| formula | case | method | remark | result |
|---|---|---|---|---|
| a regular Si atom (as a self-trapping site) near the interface of amorphous HfO2 on amorphous SiO2 | 2.2 Å into the amorphous SiO2 from interface 1, at a site bonded to 4 O | HISS | one site in one model; a metastable level in HSE06; the same calculation in HSE06 missed its lab check | (-1/-2) charge transition level above the VBM of amorphous HfO2 6.14 eV |
| V_O with 2 added F near the a-HfO2/a-Al2O3 interface | a-Al2O3 side of interface 1, d = 0.1 Å | HSE06 | one site in one model; a metastable level; includes a wider rearrangement of the stack; involves a charge at which the stack's own anions bond to each other; its depth differs with its charge; this method missed its lab check | (+2/+1) charge transition level above the VBM of amorphous HfO2 1.58 eV |